DFT results

We ran RPBE ΔSCF on r2SCAN+rVV10 geometries on a C atom (bonded to O, and to Al of the surface) of intact adsorbed CO on bare Al(111) (coverage 0.91 per nm²) (remark: not checked against measurements) and found that its BE(C 1s) + Φ(adsorbate-free surface) − BE(C 1s, C bonded to O in CO gas) is -6.53 eV.
When the Ge_Si–N_Si center in Si (silicon) (charge 0, spin 1/2, about C3v symmetry, nucleus: Si with 4 Si at 2.35 to 2.36 Å, 7.8 Å from the atom with the most spin, mean of 3 alike) is calculated with r2SCAN on HSE06 geometries (remark: sensitive to the k-mesh; rough, as it's sensitive to the k-mesh; the isotropic part lacks core polarization), the isotropic HFCC of ²⁹Si is -5.82 MHz and the b(²⁹Si) (A∥ = a + 2b) is -0.27 MHz.